Computed values

diyttrium triselenide in C2/c, (010) face, t_film = 6.0 Å | WC (remark: doubtful: it includes the strain energy of another functional's geometry) | surface energy: 0.52 J/m²